Y11AlF36 (P1) / r2SCAN meta-GGA / density: 4.79 g/cm³ / energy above competing phases: 46 meV/atom / cohesive energy: 6.07 eV/atom
V5Mn7Fe4 (#215) / r2SCAN meta-GGA / largest atomic moment: 3.56 μB / magnetisation: 1.20 T / size of the spin polarisation at Fermi level: 34 %
MgCd7Te16 (#81) / r2SCAN+rVV10 / lattice thermal conductivity in its best direction at 300 K by the Boltzmann equation in r2SCAN: 1.28 W/(m K)
Rb2CuTaTe4 (#70) / a fit to the RPA's screening (on r2SCAN's bands) / inverse range of the screening: 1.13 Å⁻¹
MgIn3SnP5 (#8) / HSE06 hybrid DFT / theoretical least direct gap: 1.24 eV
TaWRe2 (#225) / r2SCAN meta-GGA / volume: 15.7 Å³/atom
CsLiSi2Te3 (#161) / HSE06 hybrid DFT / theoretical band gap: 2.15 eV
TlPuO4 (#14) / r2SCAN meta-GGA / bulk modulus: 43 GPa
BiAlSe2 (#166) / r2SCAN+rVV10 / plasma frequency along b: 5.60 eV / plasma frequency along c: 0.71 eV / highest plasma frequency of any direction: 5.60 eV
La2Si2O (#59) / r2SCAN meta-GGA / density: 5.10 g/cm³ / energy above competing phases: 73 meV/atom / cohesive energy: 5.67 eV/atom / states at Fermi level: 0.26 per eV per atom
ZnAlGeN3 (C222), (031) surface / r2SCAN meta-GGA / surface energy: 2.12 J/m2
KNbO2 (#194) / r2SCAN with independent particles and HSE06's gap, at long wavelengths / long-wave birefringence by independent particles: 0.844 / long-wave refractive index by independent particles: 2.71
Ge2MoN4 (P63/mmc) / r2SCAN with the gap of HSE06, with independent particles / film's extinction coefficient k at 193 nm: 1.79 / film's refractive index n at 193 nm: 2.53
TlSb (thallium antimonide) (#225) / r2SCAN meta-GGA / theoretical band gap: 0.00 eV
RuBeSi (I4mm) / r2SCAN meta-GGA / volume: 11.1 Å³/atom
2H-tin disulfide / G0W0 with spin-orbit coupling / theoretical band gap: 2.30 eV; vs lab value: band gap = 2.2 eV (298 K, direct)
Ca2OBr2 (#72) / r2SCAN meta-GGA / shear modulus: 9 GPa / Young's modulus: 24 GPa
In3AsP2 (#44) / r2SCANh / theoretical least direct gap: 1.16 eV / density: 5.04 g/cm³ / energy above competing phases: 3 meV/atom
YGe2 (I41/amd), (105) surface / GGA-PBEsol / surface energy: 0.60 J/m2
CaNiSi2O6 (C2/c) / r2SCAN+U / free path beyond which half of the heat is carried at 300 K by the Boltzmann equation in r2SCAN+U: 26.5 nm / share of the heat-carrying phonons' scattering that is by four-phonon collisions at 300 K by the Boltzmann equation in r2SCAN+U: 7.0 %
K2Na2Ca2Hg2BiSbAs2 (Pmn21) / HSE06 with spin-orbit coupling / band gap with spin-orbit coupling in HSE06: 0.13 eV / spin splitting at the valence edge in HSE06: 184 meV / linear coefficient of the valence edge's spin splitting in HSE06: 4.39 eV Å / share of Rashba's pattern in the valence edge's spins in HSE06: 56 % / share of the valence edge's spins on one axis in HSE06: 100 % / overall share of the valence edge's spins on one axis in HSE06: 85 %
Ta3B2 (310) surface (#127) / r2SCAN meta-GGA / surface energy: 3.68 J/m2
Bi3Mg2Ta3O14 (#1) / r2SCAN meta-GGA / energy of formation: -2.52 eV/atom
Rh5Ir3O12 (R3) / r2SCAN meta-GGA / bulk modulus: 256 GPa